Calculated properties

formula, system, functional, result
gas-phase reaction Ru(cyclo[CHCHCHCHN])(EtCp) + C6H5OH → Ru(OC6H5)(cyclo[CHCHCHCHN]) + EtCpH, "second reactant: a molecular model of a phenolic hydroxyl; surface modeled: an oxidised carbon mask, or a resist; EtCpH: 1-ethylcyclopentadiene", ωB97X-D3(BJ), Ru–C interatomic distance for the bond that reacts in the first reactant 2.16 angstrom; Mayer bond order of the first reactant's reacting ruthenium–carbon bond 2.51; Hirshfeld atomic charge on ruthenium in reactant 1 0.31 e; H–O interatomic distance for the bond undergoing reaction in the second reactant 0.96 angstrom; Mayer's bond order for the reacting hydrogen-oxygen bond in the second-listed reactant 0.96
gas-phase protolysis Ru(CH3)Cp(CO)2 + HCOOH → Ru(HCOO)(CH3)(CO)2 + CpH, -, ωB97X-D3(BJ), Ru–C interatomic distance for the bond that reacts in the first reactant 2.25 angstrom; Mayer bond order of the first reactant's reacting ruthenium–carbon bond 1.84; Hirshfeld atomic charge on ruthenium in reactant 1 0.33 e; H–O interatomic distance for the bond undergoing reaction in the second reactant 0.97 angstrom; Mayer's bond order for the reacting hydrogen-oxygen bond in the second-listed reactant 0.95
gas-phase reaction Ru(cyclo[CHCHCHCHN])(EtCp) + Si(NH2)4 → Ru(cyclo[CHCHCHCHN])(NHSi(NH2)3) + EtCpH, second reactant: a molecular model of an amino group; surface modeled: silicon nitride; EtCpH: 1-ethylcyclopentadiene, ωB97X-D3(BJ), Ru–C interatomic distance for the bond that reacts in the first reactant 2.16 angstrom; Mayer bond order of the first reactant's reacting ruthenium–carbon bond 2.51; Hirshfeld atomic charge on ruthenium in reactant 1 0.31 e; H–N interatomic distance for the bond undergoing reaction in the second reactant 1.01 angstrom; Mayer's bond order for the reacting hydrogen-nitrogen bond in the second-listed reactant 0.95
gas-phase protolysis Ru(EtCp)(dmpd) + HCOOH → Ru(HCOO)(dmpd) + EtCpH, "EtCpH: 1-ethylcyclopentadiene, dmpd: 2,4-dimethylpentadienyl", ωB97X-D3(BJ), Ru–C interatomic distance for the bond that reacts in the first reactant 2.18 angstrom; Mayer bond order of the first reactant's reacting ruthenium–carbon bond 2.23; Hirshfeld atomic charge on ruthenium in reactant 1 0.34 e; H–O interatomic distance for the bond undergoing reaction in the second reactant 0.97 angstrom; Mayer's bond order for the reacting hydrogen-oxygen bond in the second-listed reactant 0.95
transition state of the gas-phase reaction Ru(C2H5)Cp(CO)2 + SiF(OH)(OSiH3)2 → Ru(OSiF(OSiH3)2)Cp(CO)2 + C2H6, "singlet path, step 1 of 2; second reactant: a molecular model of a silanol beside a fluoride; surface modeled: silica", ωB97X-D3(BJ), d(Ru–C) for the bond broken by the reaction 2.36 angstrom; Mayer bond index of the Ru-C bond that the reaction cleaves 0.52; d(H–O) for the bond broken by the reaction 1.49 angstrom; Mayer bond index of the H-O bond that the reaction cleaves 0.20; ruthenium–oxygen distance for the bond that the reaction forms 3.03 angstrom; bond order (Mayer) of the Ru–O bond formed on going from reactants to products 0.03